Computed values

Calculations on the fluorine–gold complex (Fᵢ–Au_{Si}) in c-Si (charge +1, Cs but nearly C3v symmetry, local vibrational mode: the only one found about its light atoms, mainly a stretch of Si-F) with PBEsol at r2SCAN's lattice (remark: further local modes may be missing) yield a harmonic frequency calculated in the 64-atom host supercell with one k-point of 768 cm-1.
Calculations on the band of the Si-O stretch of OH bonded to Hf and Si (mixed with the motion of the slab's own bonds; one mode per cell) at the reacting site after the step Hf-O-H* + SiCl4 → Hf-O-SiCl3* + HCl (earlier: HfCl4 binds at O-H and loses Cl as HCl, then H2O replaces the grafted group's Cl with OH, releasing HCl (three times)) on low-cristobalite SiO₂(101) (single-silanol coverage: 4.9 nm⁻²) (1.6 nm² supercell) with r2SCAN+rVV10 (remark: such values missed their lab check in r2SCAN+rVV10; the product may have lower forms) yield an ω_harm of 841 cm-1 and a harmonic wavenumber after deuteration (H → D) of 854 cm-1.